Crystal & Symmetry & Case & Method & Remark & Result \\
\hline
gallium monoarsenide & - & As_Ga-H_i complex, charge +1, C3v symmetry, local vibrational mode: the highest of 2, mainly a stretch of As-H & HSE06 at r2SCAN's lattice & - & harmonic mode frequency ω (64-site supercell, Brillouin zone sampled at one point) 2079 1/cm \\
indium monophosphide & - & N_P-Si_In complex, charge +1, C3v symmetry, local vibrational mode: the 2nd highest of 6, 2-fold degenerate & PBEsol at r2SCAN's lattice & - & harmonic mode frequency ω (64-site supercell, Brillouin zone sampled at one point) 393 1/cm \\
cubic scandium(III) oxide & Ia-3, #206 & Mg_Sc-N_O complex, charge +3, C1 symmetry, local vibrational mode: the highest of 2, mainly a stretch of O-N & HSE06 at r2SCAN's lattice & its lab check passed, but had no case like this & harmonic vibrational wavenumber 1208 1/cm \\
β-Si3N4(0001) with 6.0 NH2 and 6.0 NH per nm² & - & band of the antisymmetric Si-N stretch of N bonded to two C and Si (mixed with the symmetric N-C stretch of CH3 bonded to N; one mode per cell) at the reacting site after the step N-H* + SiMe2(NMe2)2 → N-SiMe(NMe2)2* + CH4, 1.5 nm² cell & r2SCAN+rVV10 & such values missed their lab check in r2SCAN+rVV10; the product may have lower forms & ω_harm 672 1/cm; harmonic frequency of the deuterated isotopologue (D replacing H) 571 1/cm \\
hydroxylated α-cristobalite SiO2(101) (single silanols, 4.9 OH/nm²) & - & band of the twist of CH2 bonded to C and Ru (mixed with the rock of CH2 bonded to C and Ru; 2 modes per cell) at the reacting site after the step O-H* + Ru(EtCp)(dmpd) → O-Ru(dmpd)* + EtCpH (dmpd = 2,4-dimethylpentadienyl), 1.6 nm² cell & rev-vdW-DF2 & such values missed their lab check in r2SCAN+rVV10; the product may have lower forms & harmonic vibrational frequency (intensity-weighted average) 824 1/cm \\
wurtzite GaN & P63mc & Fe on Ga's site next to interstitial Li, charge 0, Cs symmetry, local vibrational mode: the 3rd highest of 6, in a phonon gap & HSE06 at r2SCAN's lattice & its lab check passed, but had no case like this & harmonic vibrational wavenumber 499 1/cm \\
amorphous InGaZnO4 with 6.9 OH/nm² & - & band of the O-H stretch of weakly hydrogen-bonded OH bonded to two Zn (one mode per cell) at the reacting site before the step O-SiH3* + H2O → O-SiH2(OH)* + H2 (earlier: SiH3(NiPr2) binds at O-H and loses NiPr2 as HNiPr2), 1.2 nm² cell & r2SCAN+rVV10 & such values missed their lab check in r2SCAN+rVV10; one small patch, and a learned potential made the glass & ω_harm 3694 1/cm; harmonic frequency of the deuterated isotopologue (D replacing H) 2689 1/cm \\
hydroxylated α-Al2O3(0001) surface with 15.3 bridging OH groups per nm² & - & gain peak (mostly the O-H stretch of hydrogen-bonded OH bonded to two Al) in the infrared difference spectrum (after less before, reacting groups only, field normal to the surface, 20 cm-1 line width) of the step O-H* + SiH3(NSi2H6) → O-SiH3* + disilazane, 1.4 nm² cell & r2SCAN+rVV10 & such values missed their lab check in r2SCAN+rVV10; the product may have lower forms & ω_harm 3776 1/cm \\